FeSbO4 (Cmmm), +2.4% uniaxial strain along [010], other dimensions held
functional: rSCAN
largest spin moment on one atom: 4.138 μB